Computed values

ordered Cs0.5Rb0.5S in Imm2, No. 44, neutral vacancy on the Cs sublattice (V_Cs), 32-atom simulation cell by TM → theoretical width of the largest electronic gap close to E_F 1.762 eV, theoretical energy gap between occupied and unoccupied states 0.000 eV
ordered Sr0.5Ca0.5I2 in P2/m, No. 10, Te on the I site (Te_I) (next to 1 Ca and 2 Sr), on 1 of 16 sublattice sites by r²SCAN+D3(BJ) → theoretical width of the largest electronic gap close to E_F 2.836 eV, theoretical energy gap between occupied and unoccupied states 0.702 eV
cristobalite-like GeSe2 in I-42d by LDA → theoretical width of the largest electronic gap close to E_F 1.341 eV, theoretical energy gap between occupied and unoccupied states 1.341 eV; vs observed: GeSe2 (amorphous): optical gap = 2.2 eV (optical absorption)
ordered In0.25Ga0.75P0.5As0.5 in Amm2, No. 38, Se on the As site (Se_As), on 1 of 8 sublattice sites by LDA → theoretical width of the largest electronic gap close to E_F 0.232 eV, theoretical energy gap between occupied and unoccupied states 0.000 eV
Zn2AlNO2 in Cmc21, Pb substituting for Al, 1 in 6 by r²SCAN0 → theoretical width of the largest electronic gap close to E_F 1.269 eV, theoretical energy gap between occupied and unoccupied states 1.170 eV, cell spin magnetic moment 0.999 μB, largest local magnetic moment (spin contribution) 0.222 μB
Mg2 S1 Se5 Zn4 in P3m1, No. 156, Al on the Zn site (Al_Zn) (site 4 of 4), 6.25% Al substitution by HSE06 → theoretical width of the largest electronic gap close to E_F 2.474 eV, theoretical energy gap between occupied and unoccupied states 0.000 eV
ordered Sc0.5Al0.5N in Pmm2, No. 25, neutral vacancy on the Al sublattice (V_Al) (site 1 of 3), 48-atom simulation cell by HSE06 → theoretical width of the largest electronic gap close to E_F 1.907 eV, theoretical energy gap between occupied and unoccupied states 0.000 eV
Bi4 Ge3 O12 in I-43d, No. 220, In on the Ge site (In_Ge), on 1 of 6 sublattice sites by HISS → theoretical width of the largest electronic gap close to E_F 4.990 eV, theoretical energy gap between occupied and unoccupied states 0.000 eV, cell spin magnetic moment 1 μB, largest local magnetic moment (spin contribution) 0.073 μB; vs observed: undoped Bi4 Ge3 O12 (eulytite, I-43d): band gap = 4.1 eV (298 K, approximate value)